crystal & symmetry & system & functional & remark & result \\
\hline
clean tungsten (110) surface & - & reaction HfCl4 → HfCl4* (between the inhibitors) at a full inhibitor layer of diethyl disulfide (bound by Et2S2 → 2 C2H5S*; 2.7 per nm²), less one molecule per cell,, 1.48 nm² periodic slab, gas held at 10 Pa & transition-state theory on rev-vdW-DF2//r2SCAN+rVV10 & not checked against measurements; from a constrained structure, not a true saddle; the inhibitors move aside, over an unknown barrier; the top may be a constrained point on the way into the layer; with estimated vibrations & log10(k/s⁻¹) from the adsorbed state at 250 °C 11.4 \\
amorphous Ga-Zn oxide (Ga:Zn = 5:1) & - & Ga atom (bonded to 4 O; 3.07 Å from the defect) at interstitial H (charge -1; as H on metal; nearest metals Ga at 1.7 Å, Ga at 2.0 Å, Ga at 2.5 Å, Zn at 2.9 Å and Ga at 3.1 Å) & HSE06 on r2SCAN geometries & such values missed their lab check; a learned potential made the glass; usually not the lowest form at this charge & quadrupole interaction constant C_Q of the ⁷¹Ga nucleus 27.6 MHz \\
Si(001)-(2×1), bare except at the reaction site & - & reaction CH(CH3)2* → H* + C3H6(g) (β-hydride elimination; the group's β H atom goes to a surface Si atom that is two bonds from its site) at the two atoms of one dimer (Si-CH(CH3)2 and Si-H), 2.36 nm² surface cell & r2SCAN+rVV10 & - & transition-state interatomic distance of the H–Si bond made in the reaction 1.55 Å; R(C-H) in the transition-state geometry, bond broken 2.02 Å; TS bond length of the shorter of the two Si–C bonds that are cleaved 2.11 Å; transition-state interatomic distance of the Si–C bond broken in the reaction, larger of two values 2.95 Å; lower limit of the transition-state imaginary frequency 467 cm^-1 \\
Ta2Be & I4/mcm & (100) top surface, current in that plane and perpendicular to [001], single crystal with fully diffuse surfaces & r2SCAN + a Boltzmann size-effect model & not checked against measurements; its bulk resistivity comes from a calculation that missed its lab check & resistivity of a 5 nm wide square wire at 295 K 60.1 μΩ-cm; resistivity of a 10 nm wide square wire at 295 K 47.6 μΩ-cm; resistivity of a 20 nm wide square wire at 295 K 41.6 μΩ-cm \\
Co-doped tetragonal (P42/nmc) ZrO2 with Co on 3.12% of cation sites and compensating vacancies on 1.56% of O sites & - & fully relaxed Zr31CoO63 supercell, one special quasi-random structure & HSE06 on r2SCAN+rVV10 geometries & the same calculation in r2SCAN+rVV10 missed its lab check & total energy difference with respect to the polar Pca2_1 polymorph 20.9 meV per formula unit \\
gas-phase dissociative electron attachment e⁻ + AlCl(NMe2)2 → AlCl(NMe2) + NMe2⁻ & - & - & r2SCAN-D4//ωB97X-D3(BJ) & not checked against measurements & thermodynamic energy threshold E_thr at 0 K 3.16 eV \\
clean ruthenium (0001) surface & - & (cyclopentadienyl)tris(dimethylamido)hafnium adsorbed on a full inhibitor layer of aniline (bound by aniline → C6H6N* + ½ H2; 1.9 per nm²), 1.57 nm² supercell & optB88-vdW//r2SCAN+rVV10 & not checked against measurements & molecular adsorption energy, E(surface + molecule) − E(surface) − E(molecule) -1.23 eV \\
an isolated pair of neutral Be and Rh atoms & - & lowest electronic state found & scalar-relativistic r2SCAN & - & excitation energy from the lowest to the next electron configuration found at 0.125 Å 0.47 eV; excitation energy from the lowest to the next electron configuration found at 0.15 Å 0.51 eV; excitation energy from the lowest to the next electron configuration found at 0.2 Å 0.60 eV; excitation energy from the lowest to the next electron configuration found at 1.2 Å 0.26 eV; excitation energy from the lowest to the next electron configuration found at 1.3 Å 0.39 eV; excitation energy from the lowest to the next electron configuration found at 1.4 Å 0.66 eV \\
surface-hydroxylated m-HfO2(001) (7.6 OH_br/nm²) & - & N atom (in C9H24HfN3; bonded to 2 C and Hf; one of 2 alike) of the adsorbed product of the step O-H* + Hf(NEtMe)4 → O-Hf(NEtMe)3* + HNEtMe, coverage = 0.95/nm2 & r2SCAN+rVV10 & the product may have lower forms & bond distance R(N–C) 1.45 Å; bond distance R(N–Hf) 2.08 Å; z coordinate relative to the highest non-hydrogen atom of the slab without adsorbate 2.5 Å \\
alpha-Al2O3 & R-3c & Mn on Al's site, in its lowest form at each charge & HSE06 & not checked against measurements & (0/+) CTL above the VBM 2.70 eV; ∂(ε(+1/0) − E_VBM)/∂P 17 meV/GPa; pressure dependence of the (+1/0) level depth below EC, d(EC − ET)/dP 34 meV/GPa \\
the coincidence interface of Al(111) with Al2-terminated α-Al2O3(0001) & - & matched at 3:1 surface cells, rotated by 30°, Al2O3 strained by 2.8% and 2.8% & r2SCAN+rVV10 & the same calculation in r2SCAN missed its lab check; an idealized interface; the interface's composition is only metastable & W_adh 2.36 J/m^2 \\
dipolar dissociation (DD) channel e⁻ + RhO(OH) → [OH]⁻ + [RhO]⁺ + e⁻ (gas phase) & - & - & B2GP-PLYP-D3(BJ)//ωB97X-D3(BJ) & not checked against measurements & thermodynamic energy threshold E_thr at 0 K 10.00 eV \\
the gas-phase reaction Al(N(CH3)2)(CH3)2 → AlH(CH3)2 + CH3NCH2 & - & - & ωB97M-V//PBE0-D3(BJ) & this method missed its lab check & molar reaction enthalpy at 298 K 188.6 kJ/mol \\
gaseous MoO(CH3N(CH3)NH)Cl3 & - & - & ωB97X-D3(BJ) & - & dipole moment μ 8.86 D \\
aqueous half-reaction [MoCl(OH)4(H2O)]⁻ + H⁺ + e⁻ ⇌ [MoCl(OH)3(H2O)2]⁻ & - & - & PBE0-D3(BJ)/SMD//B3LYP-D4 with 12 explicit outer waters & the method's mean absolute error on like measurements is 0.19 V & standard-state reduction potential referenced to SHE -0.11 V \\
Pt5 cluster adsorbed on clean GaN(10-10) & - & lowest-energy structure found, unreacted with the surface & PBEsol & the same calculation in r2SCAN+rVV10 missed its lab check; a larger cell may hold a lower, longer shape & per-atom dissociation energy of the supported cluster into isolated adatoms 0.90 eV; reaction energy for cluster(N) → cluster(N−1) + isolated adatom, all adsorbed 1.26 eV; energy per metal atom referenced to the bulk phase of the metal 1.28 eV; energy to split into supported clusters of 3 and 2 atoms 2.15 eV \\